Computed values

Q: What does r2SCAN+U give for triclinic MnCr2V3P6O24 (No. 1)?
A: The electrons per atom (filled shells, Mn 3d) is 5.1, the band centre from the valence band top (filled shells, Mn 3d) is -1.92 eV, the electrons per atom (filled shells, Cr 3d) is 4.0, the band centre from the valence band top (filled shells, Cr 3d) is -4.02 eV, the electrons per atom (filled shells, V 3d) is 3.0 and the band centre from the valence band top (filled shells, V 3d) is -3.05 eV.

Q: What does r2SCAN+U give for tetragonal PtCoSbO6 (No. 102)?
A: The electrons per atom (filled shells, Sb 5p) is 1.0, the band centre from the valence band top (filled shells, Sb 5p) is -5.72 eV, the electrons per atom (filled shells, O 2p) is 5.0 and the band centre from the valence band top (filled shells, O 2p) is -3.77 eV.

Q: What does r²SCAN give for tetragonal Pt3NbCa2Si4 (No. 115)?
A: The electrons per atom (filled shells, Nb 4d) is 4.5, the band centre from the Fermi level (filled shells, Nb 4d) is -2.24 eV, the electrons per atom (filled shells, Pt 5d) is 9.0, the band centre from the Fermi level (filled shells, Pt 5d) is -4.32 eV, the electrons per atom (filled shells, Si 3p) is 3.1 and the band centre from the Fermi level (filled shells, Si 3p) is -3.61 eV.

Task: estimate the r2SCAN+U result for monoclinic VSnSrO5 (No. 15).
Answer: electrons per atom (filled shells, Sn 5s) 0.6, band centre from the valence band top (filled shells, Sn 5s) -8.35 eV, electrons per atom (filled shells, Sn 5p) 0.9, band centre from the valence band top (filled shells, Sn 5p) -5.88 eV, electrons per atom (filled shells, V 3d) 3.0 and band centre from the valence band top (filled shells, V 3d) -4.09 eV